Within PBEsol, N(O) (site 2 of 3) in Y₄S₃O₄ in Amm2, orthorhombic (1 of 12 replaced) (remark: doubtful) is found to have a total spin moment per cell of 0.481 μ_B and a highest spin moment of any atom of 0.163 μ_B.
Within HISS, a (110)-oriented Pb₃Sn₂S₄Se surface in I4mm, tetragonal (11.7 Å slab) is found to have an electron affinity χ of 3.0 eV.
In(Cd) in Cd₃Zn₄Se₇ in R3, rhombohedral (1 of 6 replaced) was studied in HSE06, where its substitutional energy equals 1.4 eV.
Within PBEsol, a (100)-oriented CuTa₂O₆ surface in P1̄, triclinic (3.6 Å slab) (remark: not the ground state) is found to have a magnetic moment of 0.1 μB per atom.
Ag₂HgGeTe₄ in I4̄2m, tetragonal was studied in PET-OMAD-S+D3(BJ) (machine-learned potential), where its lowest q = 0 optical phonon frequency ν_opt (minus sign if imaginary) equals 18.31 cm-1.
Within HSE06, a (112̄0)-oriented Ta₂RuCoSi₂ surface in R3̄m, rhombohedral (7.8 Å slab) is found to have a mean density of states in a window of roughly ±0.2 eV centred on E_F of 0.559 states/eV per atom.
The (010) surface of Fe4Co4PtNi in Amm2 (3.6 Å film) was studied in PBEsol, where its mean density of states in a window of roughly ±0.2 eV centred on E_F equals 1.359 states/eV per atom, its spin polarization near the Fermi level equals -71.25 % and its highest spin moment of any atom equals 2.928 μ_B.
NiCu2Al in I-4m2 was studied in PBEsol, where its lowest q = 0 optical phonon frequency ν_opt (minus sign if imaginary) equals 170.1 cm-1.